crystal & space group & case & method & remark & result \\
\hline
trigonal Nb$_{2}$N & P-31m & interstitial ruthenium diffusion & RPBE on r2SCAN geometries & not checked against measurements; a lower, disordered structure isn't counted & migration barrier (within the (001) plane) 0.48 eV; migration barrier (in all three dimensions) 1.27 eV; solution energy at the highest saddle (against bulk Ru) 6.26 eV \\
isolated surface vacancy on fcc-Cu(111) & - & supercell enlarged to 150 sites, unreconstructed & DFT-PBEsol & the same calculation in r2SCAN missed its lab check on pure metals' adatoms & migration barrier 0.75 eV \\